First-principles data

We ran r²SCAN on the polar Pca2₁ phase of ZrO2 with 6.25 cat.% Ti ((111) film, in-plane biaxial strain +1%, a single quasi-random Zr30Ti2O64 configuration) (remark: not checked against measurements) and found that its mean static permittivity (at fixed strain) is 29.2, its static permittivity normal to the film (at fixed strain) is 29.1, its mean optical permittivity is 5.11, its static permittivity along the long axis a (at fixed strain) is 23.1, its static permittivity along b (at fixed strain) is 31.6 and its static permittivity along the polar axis c (at fixed strain) is 32.9.

When CO(ads) on PtSi(011) (b < a < c setting) with outermost Si layer is calculated with detailed balance with unit sticking on rev-vdW-DF2 (remark: this method missed its lab check on binding energies), the log10 of the desorption rate constant in s⁻¹ (200 °C) is 9.2, the log10 of the desorption rate constant in s⁻¹ (300 °C) is 10.2 and the log10 of the desorption rate constant in s⁻¹ (400 °C) is 10.9.